Calculated properties

| crystal | theory | remark | κ_AF at 300 K [W/m-K] | α(300 K) [mm²/s] |
|---|---|---|---|---|
| amorphous Zr49Hf28Ta23 oxide | r²SCAN+rVV10 | a learned potential made the glass; this method failed its lab check; its conductivities tend to be low | 0.869 | 0.345 |
| a-Ge₁₃Sb₅₇Se₃₀ | r²SCAN+rVV10 | a learned potential made the glass; this method failed its lab check; its conductivities tend to be low | 0.163 | 0.122 |
| a-Ta₀.₇₄Hf₀.₂₆O₂.₃₇ | r²SCAN+rVV10 | a learned potential made the glass; this method failed its lab check; its conductivities tend to be low | 0.718 | 0.313 |
| a-Si–C–H (38 at.% Si, 38 at.% C and 24 at.% H, 2.109 g/cm3) | r²SCAN+rVV10 | a learned potential made the glass; this method failed its lab check; its conductivities tend to be low | 0.826 | 0.468 |
| a-La₀.₅₈Al₀.₄₂O₁.₅ | r²SCAN+rVV10 | a learned potential made the glass; this method failed its lab check; its conductivities tend to be low | 0.738 | 0.348 |
| a-Zr₀.₅₆Ti₀.₄₄O₂ | r²SCAN+rVV10 | a learned potential made the glass; this method failed its lab check; its conductivities tend to be low | 1.09 | 0.422 |
| a-Sn₀.₆₉In₀.₂₄Al₀.₀₇O₁.₈₄₅ | r²SCAN+rVV10 | a learned potential made the glass; this method failed its lab check; its conductivities tend to be low | 0.800 | 0.328 |
| a-In₀.₉₁W₀.₀₉O₁.₆₃₅ | r²SCAN+rVV10 | a learned potential made the glass; this method failed its lab check; its conductivities tend to be low | 0.757 | 0.307 |
| a-Si–C–H (85 at.% Si, 7 at.% C and 8 at.% H, 2.114 g/cm3) | r²SCAN+rVV10 | a learned potential made the glass; this method failed its lab check; its conductivities tend to be low | 0.640 | 0.397 |
| a-Ge₁₂Se₈₈ | r²SCAN+rVV10 | a learned potential made the glass; this method failed its lab check; its conductivities tend to be low | 0.127 | 0.100 |
| a-As₁₀Ge₂₄Se₂₄Te₄₂ | r²SCAN+rVV10 | a learned potential made the glass; this method failed its lab check; its conductivities tend to be low | 0.128 | 0.106 |
| a-Ag₁₅Ge₉S₂₀Te₅₆ | r²SCAN+rVV10 | a learned potential made the glass; this method failed its lab check; its conductivities tend to be low | 0.152 | 0.113 |
| a-Hf₀.₅₄Ta₀.₂₅La₀.₂₁O₂.₀₂ | r²SCAN+rVV10 | a learned potential made the glass; this method failed its lab check; its conductivities tend to be low | 0.784 | 0.328 |
| a-As₃₂Sb₃₁Te₃₇ | r²SCAN+rVV10 | a learned potential made the glass; this method failed its lab check; its conductivities tend to be low | 0.151 | 0.120 |
| a-Hf₀.₈₈Al₀.₁₂OxNy (N/(N+O) = 0.41) | r²SCAN+rVV10 | a learned potential made the glass; this method failed its lab check; its conductivities tend to be low | 0.803 | 0.325 |
| a-As₁₁Se₅₈Si₂₃Te₈ | r²SCAN+rVV10 | a learned potential made the glass; this method failed its lab check; its conductivities tend to be low | 0.130 | 0.110 |
| a-La₀.₆₁Ti₀.₃₉O₁.₆₉₅ | r²SCAN+rVV10 | a learned potential made the glass; this method failed its lab check; its conductivities tend to be low | 0.778 | 0.342 |
| a-Hf₀.₅₂Zr₀.₃₉La₀.₀₉O₁.₉₅₅ | r²SCAN+rVV10 | a learned potential made the glass; this method failed its lab check; its conductivities tend to be low | 0.854 | 0.343 |
| a-SiOxNy (N/(N+O) = 0.67) | r²SCAN+rVV10 | a learned potential made the glass; this method failed its lab check; its conductivities tend to be low | 1.24 | 0.629 |
| amorphous In70Si30 oxide | r²SCAN+rVV10 | a learned potential made the glass; this method failed its lab check; its conductivities tend to be low | 0.638 | 0.279 |
| a-La₀.₄₃Al₀.₃₇Hf₀.₂O₁.₆ | r²SCAN+rVV10 | a learned potential made the glass; this method failed its lab check; its conductivities tend to be low | 0.746 | 0.337 |
| a-As₁₆Ge₃₆Se₁₇Te₃₁ | r²SCAN+rVV10 | a learned potential made the glass; this method failed its lab check; its conductivities tend to be low | 0.154 | 0.116 |
| a-Al₀.₆₄Si₀.₂₉Mg₀.₀₇O₁.₆₁ | r²SCAN+rVV10 | a learned potential made the glass; this method failed its lab check; its conductivities tend to be low | 1.23 | 0.550 |
| a-La₀.₅Nb₀.₃₇Ta₀.₁₃O₂ | r²SCAN+rVV10 | a learned potential made the glass; this method failed its lab check; its conductivities tend to be low | 0.703 | 0.319 |